DFT results

Compound  System  Method  Remark  Core-level C 1s binding energy (from the vacuum level of the adsorbate-free surface, calibrated to one measured line) [eV]
amorphous SiO2 bearing 2.1 trimethylsiloxy (OSiMe3) groups and 2.1 OH per nm²  C atom (in C3H6O; bonded to 3 H and C; one of 2 alike) of reacted acetone (turned into C4H9O (with CH3 from the slab, on Si)), surface coverage 0.69 nm⁻²  PBEsol ΔSCF on r²SCAN+rVV10 geometries  its lab check passed, but had no case like this; one small patch, and a learned potential made the glass; the surface is metastable, as it has a lower form; other products may be lower  289.38
hydroxylated α-Al2O3(0001) (15.3 bridging OH/nm²)  C atom (in a molecule with no bond to the surface; bonded to 3 H and C; one of 2 alike) of intact adsorbed tricarbonyl(2,3-dimethylbutadiene)ruthenium, surface coverage 0.73 nm⁻²  PBEsol ΔSCF on r²SCAN+rVV10 geometries  its lab check passed, but had no case like this  289.21
amorphous HfO2 with 6.7 F per nm²  C atom (bonded to 3 H and Al; C-Al 1.97 Å) of intact adsorbed AlMe2Cl, coverage 0.84 per nm²  r²SCAN ΔSCF on r²SCAN+rVV10 geometries  its lab check passed, but had no case like this; one small patch, and a learned potential made the glass; the surface is metastable, as it has a lower form  288.73
pristine monoclinic ZrO2(-111)  C atom (in C12H10Co2O6; bonded to O, C and 2 Co) of reacted dicobalt hexacarbonyl tert-butylacetylene (rearranged), surface coverage 0.75 nm⁻²  r²SCAN ΔSCF on r²SCAN+rVV10 geometries  its lab check passed, but had no case like this; other products may be lower; less sure, as electrons probably drifted into a level that the hole pulls down  291.67